formula; symmetry; case; functional; remark; surface energy [J/m2]; measured
BiRb₃; P6₃/mmc, No. 194; (0001)-oriented surface, 5.8 Å film; PET-OMat-S (machine-learned potential); -; 0.14; -
MoSi₆W₂; C2/m, No. 12; (100)-oriented surface, 15.6 Å film; PBEsol; -; 2.77; -
AgAu₄; R-3m, No. 166; (10-11)-oriented surface, 9.9 Å film; EAM (force field); -; 1.09; -
PtCu5; Cmmm; (010) surface, 10.8 Å film; r²SCAN; -; 1.79; -
δ-Al₃Ni₂; P-3m1, No. 164; (0001)-oriented surface, 14.6 Å film; LDA; doubtful: it includes the strain energy of another functional's geometry; 1.93; -
thorium hexaboride; Pm-3m, No. 221; (311)-oriented surface, 4.9 Å film; r²SCAN+D4; -; 2.49; -
rock-salt NbC; Fm-3m; (001) surface, 8.9 Å film; PET-OMAD-S (machine-learned potential); -; 1.44; NbC (Fm-3m): mean surface energy = 2.35 J/m²
FeB-type titanium monoboride; -; (001)-oriented surface, 4.5 Å film; PBE; doubtful: it includes the strain energy of another functional's geometry; 3.02; -
vacancy-ordered double perovskite caesium hafnium chloride; -; (111)-oriented surface, 5.9 Å film; PBEsol; -; 0.06; -
aluminum orthophosphate; P2₁, No. 4; (001)-oriented surface, 9.0 Å film; PBE; -; 0.89; -
Ru2GaP; P21; (100) surface, 14.3 Å film; PET-OMAD-S (machine-learned potential); -; 2.23; -
WP2; C2/m; (110) surface, 8.7 Å film; LDA; doubtful: it includes the strain energy of another functional's geometry; 1.80; -
FeSi-type AuBe; -; (001)-oriented surface, 11.6 Å film; LDA; doubtful: it includes the strain energy of another functional's geometry; 1.47; -
PdPtSi; I-4m2, No. 119; (100)-oriented surface, 10.1 Å film; PBEsol; doubtful; 1.48; -
Li2ClBr; P4/mmm; (110) surface, 16.0 Å film; TPSS; doubtful: it includes the strain energy of another functional's geometry; 0.09; -
cesium sodium indium chloride; Fm-3m, No. 225; (110)-oriented surface, 14.8 Å film; PBEsol+D3; doubtful: it includes the strain energy of another functional's geometry; 0.37; -